{"compound": "aqueous conversion of [Ba(NO3)(OH)(H2O)7] (roughly tricapped trigonal prismatic, singlet, ligand bound by 1 O) to [Ba(NO3)(OH)(H2O)6] (dodecahedral, singlet, ligand bound by 1 O)", "system": "balanced by liquid water; ligand, in any protonation state: nitrate", "method": "ωB97M-V/SMD//B3LYP-D4 with no outer waters", "remark": "not checked against measurements", "change in standard Gibbs free energy at 25 °C [kJ mol⁻¹]": 0.7}
{"compound": "HfZrO4", "space_group": "Pc", "system": "interstitial N, net spin 1 μB at charge +4 and 0 μB at charge +3, in a metastable form at charge +3", "method": "HISS", "remark": "one charge is never the lowest (negative U); an unsure charge correction; such barriers missed their lab check, and real ones can be far lower", "classical barrier for electron capture at charge state +4 (configuration-coordinate diagram) [eV]": 2.24, "Marcus barrier for conduction-band electron capture by the +4 charge state [eV]": 1.49}
{"compound": "O vacancy near the interface of monoclinic ZrO2 with its (001) face on amorphous SiO2", "system": "1.8 Å into the monoclinic ZrO2 from interface 2, at a site bonded to 3 Zr", "method": "HISS", "remark": "one site in one model; not converged with the cell's size; the same calculation in HSE06 missed its lab check", "U_eff (q = +1) [eV]": 0.06}
{"compound": "In-Ga-O in the amorphous phase (In:Ga at. ratio 1:2)", "system": "Ga atom (bonded to 4 O at 1.83 to 1.86 Å), defect-free, quenched sample 3", "method": "r2SCAN with semicore states", "remark": "such values missed their lab check; a learned potential made the glass", "⁷¹Ga QCC (C_Q) [MHz]": 5.6}
{"compound": "monolayer of NbOI2-type NbOFCl (Cl and F on alternate bridges, with the metals paired across Cl)", "system": "relaxed from a polar start", "method": "DFT-LDA", "remark": "not checked against measurements; it has no polar well; another form is lower than the polar one", "M–O chain-axis lattice parameter [angstrom]": 3.809, "halogen-bridged-axis lattice constant [angstrom]": 6.184, "vertical centre-to-centre distance between the highest and lowest atoms [angstrom]": 3.82, "metal dimerization, long minus short metal-metal distance across the halogen bridges [angstrom]": 0.382}
{"compound": "Mo2N(001) (β phase, bare surface)", "system": "etch step CF4(g) → CF3 (on 3 Mo) + F (on 1 Mo) (CF4 breaking its C-F bond), 1.44 nm² cell", "method": "r2SCAN+rVV10", "remark": "r2SCAN+rVV10's magnetism here may be an artefact; the surface is metastable, as it has a lower form", "ΔZPE of adsorption before reaction [eV]": 0.01, "zero-point correction to ΔE_r, infinitely separated reactants to product [eV]": -0.06}
{"compound": "HfSiO4", "space_group": "I41/amd", "system": "Al on Si's site next to Y on Hf's site, charge -1, spin 1/2, about Cs symmetry, nucleus: Hf with 8 O at 2.11 to 2.27 Å, 4.27 Å from the atom with the most spin", "method": "DD-PBE0 on HSE06 geometries", "remark": "the isotropic part lacks core polarization", "isotropic hyperfine coupling constant of ¹⁷⁷Hf [MHz]": -1.06, "¹⁷⁷Hf anisotropic hyperfine parameter b (A∥ = a + 2b) [MHz]": 0.11}
{"compound": "bare ruthenium (0001) substrate", "system": "band of the rock of CH3 bonded to C (mixed with the Ru-O stretch of O bonded to C and Ru; skeletal bend at C bonded to two C, O and Ru; the lower in wavenumber of 2 such; one mode per cell) at the reacting site after the step Cu(acac)2 → Cu(acac)* + acac*, 1.0 nm² cell", "method": "r2SCAN+rVV10", "remark": "the product may have lower forms", "assigned motion's contribution to the vibrational band [%]": 21}
{"compound": "bare NiSi(010), in the setting Pnma, whose b is the shortest axis", "system": "Zr atom (bonded to 4 N, and to Ni and Si of the surface) of intact adsorbed Zr(NMe2)4, coverage 0.44 per nm²", "method": "r2SCAN ΔSCF on r2SCAN+rVV10 geometries", "remark": "its lab check passed, but had no case like this; the thin slab distorts; the surface is metastable, as it has a lower form; partly dissociated, with a bond stretched by over 18%; its calibration, in a metal, may not carry over; less sure for a transition metal in a compound", "binding energy of the Zr 3d5/2 photoemission line (zero at the Fermi level, calibrated using one measured line) [eV]": 180.58}
{"compound": "amorphous In-Zn oxide (In:Zn = 1:5)", "system": "Zn atom (bonded to 5 O; to 4 O without the defect; 2.17 Å from the defect) at interstitial H (charge -1; as a hydroxyl; nearest metals Zn at 2.2 Å, Zn at 2.3 Å, Zn at 2.4 Å, Zn at 2.4 Å and Zn at 2.5 Å)", "method": "r2SCAN meta-GGA", "remark": "such values missed their lab check; a learned potential made the glass; metals trap two of the electrons, and in HSE06 such forms are almost never as stable as charge +1; includes a lasting rearrangement of the glass", "⁶⁷Zn quadrupolar coupling constant C_Q [MHz]": 14.9, "asymmetry parameter η of the electric field gradient tensor": 0.27}
{"compound": "hydrogen interstitial defect in a-In-Hf-O, In/Hf = 5/1", "system": "155-atom sample no. 6", "method": "r2SCAN + transition-state theory", "remark": "a learned potential made the glass; the activation energy is too high, to judge by measurements on In-Ga-Zn oxides", "log₁₀ D_q (cm² s⁻¹), q = +1, at 100 °C": -21.0, "log₁₀ D_q (cm² s⁻¹), q = +1, at 200 °C": -16.5, "log₁₀ D_q (cm² s⁻¹), q = +1, at 300 °C": -13.6, "log₁₀ D_q (cm² s⁻¹), q = +1, at 400 °C": -11.6}
{"compound": "amorphous SiO2 with 4.1 OH per nm²", "system": "reaction O-H* + O-Si(OH)3* → (O)2Si(OH)2* + H2O (condensation; following O-H* + SiCl4 → O-SiCl3* + HCl and then O-SiCl3* + H2O → O-SiCl2(OH)* + HCl and then O-SiCl2(OH)* + H2O → O-SiCl(OH)2* + HCl and then O-SiCl(OH)2* + H2O → O-Si(OH)3* + HCl; the grafted Si is bonded to one O of the surface), 1.45 nm² cell", "method": "r2SCAN+rVV10", "remark": "one patch of a glass that a learned potential made", "ε_HOMO of the starting slab relative to the vacuum level [eV]": -7.86, "energy of the slab's lowest unoccupied state relative to the vacuum level before reaction [eV]": -1.47, "ε_HOMO of the product slab relative to the vacuum level after removal of any volatile product [eV]": -8.15, "slab ε_LUMO referenced to the vacuum level (after the step, any evolved gas removed) [eV]": -1.94}
{"compound": "AlN(0001), with NH2 on three in four of the top Al atoms and NH3 on the rest", "system": "recoil ejection of Al(NH3) from the surface, kick along the outward normal to the group Al(NH3) as a whole, which has 3 Al-N bonds to the surface and whose Al lies 2.54 Å below the highest atom, 1.00 nm² cell at 0 K, one trajectory after a recoil of 23.66 eV", "method": "r2SCAN molecular dynamics", "exit angle relative to the surface normal as the aluminum breaks free [deg]": 5, "E_kin,∥(Al) on clearing the surface [eV]": 0.01, "instantaneous kinetic energy of the substrate atoms as the Al breaks clear [eV]": 2.08, "maximum atomic displacement in the slab as the Al atom clears the surface [angstrom]": 0.76}
{"compound": "bare W(110) slab", "system": "F atom (bonded to 2 W of the surface; one of 2 alike) of reacted SF4 (split into S (on W) and 4 × F (on W)), coverage 0.88 per nm²", "method": "r2SCAN ΔSCF on r2SCAN+rVV10 geometries", "remark": "its lab check passed, but had no case like this; other products may be lower", "binding energy of the F 1s photoemission line (zero at the Fermi level, calibrated using one measured line) [eV]": 684.44}
{"compound": "beta-Ga2O3", "space_group": "C2/m", "system": "vanadium (V, which isn't a vacancy) on Ga's site, charge +1, spin 1/2, on the Ga site with 6 O at a mean 2.00 Å, about Cs symmetry, nucleus: Ga with 4 O at 1.82 to 1.89 Å, 3.34 Å from the atom with the most spin, mean of 2 alike", "method": "HSE06 hybrid DFT", "remark": "the isotropic part lacks core polarization", "Fermi contact term for ⁶⁹Ga [MHz]": 5.41, "dipolar hyperfine coupling T(⁶⁹Ga) (A∥ = A_iso + 2T) [MHz]": 0.40}
{"compound": "a-InGaZnO (In:Ga:Zn = 3:2:1)", "system": "In atom (bonded to 5 O; to 6 O without the defect; 2.33 Å from the defect) at an O vacancy (charge 0; the missing O was bonded to 1 In, 1 Ga and 1 Zn; nearest metals Zn at 2.1 Å, In at 2.3 Å, Ga at 2.5 Å, Ga at 2.6 Å and Zn at 3.2 Å)", "method": "r2SCAN meta-GGA", "remark": "such values missed their lab check, which had only other elements; a learned potential made the glass", "¹¹⁵In C_Q [MHz]": 307, "asymmetry parameter η of the electric field gradient tensor": 0.30}
{"compound": "fluorite CoSi2 Σ5 (310)[001] symmetric tilt grain boundary with Mo replacing Co", "system": "1.12 solute atoms per nm²", "method": "LAK + Landauer transport", "remark": "the same calculation in r2SCAN missed its lab check on pure metals' clean boundaries; a lower structure may exist; a lower, rearranged form isn't counted; may not be converged", "ΔRA relative to the clean boundary [fΩ m²]": 0.3, "area-specific resistance [fΩ m²]": 2.77, "1 − T̄ (T̄ = mean electron transmission probability) [%]": 68.5, "conductance per area from the Landauer formula [×10¹⁵ S/m²]": 0.2476}
{"compound": "8-formula-unit perovskite BaZrO3 cell containing 2 Sc in place of Zr and 1 vacant O site", "system": "lowest arrangement found, stress-free, space group Amm2, pseudocubic axes a ≤ b ≤ c, single domain at 0 K and fixed strain", "method": "DFT (PBEsol)", "remark": "not checked against measurements; functionals disagree on whether it's polar; its symmetry isn't settled", "ΔD/(ε_0 ΔE) along c between E = ±1 MV/cm": 51.7, "induced polarisation along the c axis at 1 MV/cm [μC/cm²]": 4.49, "ESD at 1 MV/cm along c [J/cm³]": 2.23}
{"compound": "clean anatase TiO2(101) surface", "system": "I atom (bonded to Si, and to Ti of the surface; one of 2 alike) of intact adsorbed SiH2I2, coverage 0.86 per nm²", "method": "PBEsol ΔSCF on r2SCAN+rVV10 geometries", "remark": "its lab check passed, but had no case like this; at best metastable, as a reacted form is lower", "E_B(I 3d5/2) (adsorbate-free surface E_vac = 0, calibrated to one experimental line) [eV]": 626.16}
{"compound": "initially bare InP(110), after adsorbing 10.9 Cl per nm²", "system": "reaction HCl(g) → Cl(surface) + 1/2 H2(g), 1.47 nm² cell", "method": "RPBE//r2SCAN+rVV10", "remark": "r2SCAN+rVV10 missed its lab check on metals; a rebuilt layer, which a real surface needn't reach", "integral reaction energy at this coverage, averaged from zero coverage [eV]": -0.39}
{"compound": "NiSi2", "space_group": "Fm-3m, cubic", "system": "interstitial He atom, under 1 bar of He, if no compound forms", "method": "PBEsol on rescaled r2SCAN geometries", "remark": "not checked against measurements", "log10 of the equilibrium concentration of dissolved He in atoms per host atom at 100 °C": -28.1, "log10 of the equilibrium concentration of dissolved He in atoms per host atom at 400 °C": -18.7, "log10 of the equilibrium concentration of dissolved He in atoms per host atom at 800 °C": -14.3}
{"compound": "monolayer MoS2 capped with amorphous Al2O3", "system": "O atom (bonded to 1 S at 1.51 Å and 1 Al at 1.94 Å with an angle of 146°; 0.0 Å from the defect's centre; 0.1 Å into the amorphous Al2O3 from the interface) at an O dangling bond (backed by two Al) (charge +1; 0.1 Å into the amorphous Al2O3 from the interface) in a stack", "method": "HSE06 on HSE06+D3(BJ) geometries", "remark": "one small model of the interface; includes a wider rearrangement of the stack; atoms move off their sites; the defect has rebonded away from its first site", "O IAO charge (ground state) [e]": -0.79}
{"compound": "Er-doped polar orthorhombic HfO2 (Pca2₁) with Er on 6.25% of cation sites and charge-compensating vacancies on 1.56% of O sites", "system": "(111) film at 0% biaxial strain, one quasi-random Hf30Er2O63 cell, uniform polarization reversal through the tetragonal structure", "method": "DFT-LDA", "remark": "the same calculation in r2SCAN+rVV10 missed its lab check; real films switch at far lower fields", "intrinsic coercive field for forward switching, from the steepest slope of the energy path [MV/cm]": 13.9, "backward intrinsic coercive field (maximum-slope estimate from the switching path) [MV/cm]": 13.8}
{"compound": "a-InGaZnO (In:Ga:Zn = 1:3:2)", "system": "metal atom (of those within 4 Å) whose 1s level changes most at interstitial H (charge +1)", "method": "r2SCAN ΔSCF", "remark": "not checked against measurements; a learned potential made the glass; without the cell's charged background, about 0.2 eV higher per unit of positive charge; some sites include a lasting rearrangement of the glass", "Ga 2p binding energy minus its mean value in the defect-free film (averaged over 15 Ga sites) [eV]": 0.38, "minimum Ga 2p core-level binding-energy shift over 15 Ga sites (relative to the Ga mean in the defect-free film) [eV]": -0.03, "Ga 2p BE shift vs. the defect-free film's Ga mean (highest of 15 sites occupied by Ga) [eV]": 0.72, "In 3d binding energy minus its mean value in the defect-free film (averaged over 5 In sites) [eV]": 0.20, "minimum In 3d core-level binding-energy shift over 5 In sites (relative to the In mean in the defect-free film) [eV]": -0.09, "In 3d BE shift vs. the defect-free film's In mean (highest of 5 sites occupied by In) [eV]": 0.41}
{"compound": "3C-SiC", "system": "Fe replacing Si, net spin 4 μB at charge 0 and 5 μB at charge -1", "method": "DD-r2SCAN + one-dimensional multiphonon theory with HSE06 coupling", "remark": "other routes probably dominate; such values missed their lab check badly, and real capture can be far faster", "σ_n(T = 300 K) for direct multiphonon capture of an electron at a defect of charge 0 [cm²]": 2.1e-21}
{"compound": "substrate-free GeO2 film (tetragonal rutile, P42/mnm) with (110) orientation and 4 layers of cations", "system": "2×1 cell, with 2 HF taken up on each face per 36 Å² cell", "method": "one-shot HSE06 on r2SCAN+rVV10 orbitals and geometries", "remark": "not checked against measurements; sensitive to the arrangement of H; the k-mesh can miss a band edge", "E_vac − E_VBM averaged over both surfaces [eV]": 9.26, "depth of the conduction band minimum below the vacuum level, averaged over both faces [eV]": 5.08, "theoretical VBM–CBM gap (counting any surface states) [eV]": 4.18}
{"compound": "theta-Al2O3", "system": "Ga-Si pair (Ga_Al–Si_Al), charge -1, C1 symmetry, local vibrational mode: the only one, mainly a stretch of O-Si", "method": "r2SCAN meta-GGA", "remark": "its lab check passed, but had no case like this", "ν_harm [1/cm]": 1052, "harmonic LVM frequency ω with ³⁰Si instead of ²⁸Si as the defect Si atom [1/cm]": 1048, "¹⁸O-labelled mode wavenumber in the harmonic approximation (label replacing one ¹⁶O at 1.65 Å from the Si of the defect) [1/cm]": 1009}
{"compound": "CdSe", "space_group": "P63mc, hexagonal", "system": "wurtzite structure, in shear on (0001) along [2-1-10], other stresses relaxed", "method": "DFT (PBEsol)", "remark": "the same calculation in r2SCAN missed its lab check", "ideal shear strength τ_max (first peak of true stress vs. strain) [GPa]": 2.32}
{"compound": "amorphous Ga-Zn oxide (Ga:Zn = 1:2)", "system": "H atom (neighbours Zn at 1.60 Å (which has 3 O), Zn at 1.67 Å (3 O); nearest O at 2.58 and 2.85 Å) at interstitial H (charge -1; as H on metal; nearest metals Zn at 1.6 Å, Zn at 1.7 Å, Ga at 2.7 Å, Zn at 3.0 Å and Ga at 3.5 Å)", "method": "HSE06 on r2SCAN geometries", "remark": "such values missed their lab check, which had only other elements; a learned potential made the glass; usually not the lowest form at this charge; includes a lasting rearrangement of the glass", "²H NMR quadrupolar coupling parameter C_Q [MHz]": 0.069, "asymmetry parameter η of the electric field gradient tensor": 0.59}
{"compound": "the reaction SiH2Cl2* → SiHCl2* + H* on Ni-terminated δ-Ni2Si(100) (axes b < a < c) precovered with 5.7 CO per nm²", "system": "1.05 nm² cell", "method": "harmonic transition-state theory on RPBE//rev-vdW-DF2", "remark": "the layer rearranges into a higher form than its reference, and a lower one may exist; an adsorbed state may be short-lived", "log10 of the forward rate constant in s⁻¹ at 200 °C": 12.7, "log10 of the forward rate constant in s⁻¹ at 300 °C": 12.8, "log10 of the forward rate constant in s⁻¹ at 400 °C": 12.9}
{"compound": "a 5-layer stack of InSe in AbbA BccB CaaC BccB CaaC stacking", "system": "sites lettered from the bottom, anions in capitals", "method": "r2SCAN+rVV10", "remark": "not checked against measurements", "average electrostatic potential at the atoms of layer 5 relative to those of layer 4 (layers numbered from the bottom) [mV]": -16.3, "interlayer charge transfer (electrons moving from layer 4 up to layer 5) [×10¹² cm⁻²]": 0.45}
{"compound": "vitreous MgAl2O4", "system": "one triplet O2 molecule", "method": "r2SCAN on r2SCAN+rVV10 geometries", "remark": "not checked against measurements; a learned potential made the glass; the search can miss sites where the gas takes an electron or reacts; in some cells the gas is partly an ion, which semilocal DFT favours", "solution energy E_sol at the lowest-energy site (gas-phase reference, negative = bound, median over 5 simulation cells) [eV]": 0.95}